DFT results

Task: estimate the r2SCAN+rVV10 result for ScPaTe4 (C2/m, No. 12).
Answer: hole density of states mass 1.2 m_e, effective density of valence states at 300 K 3.3e+19 per cm³ and distance to the next valence band 0.31 eV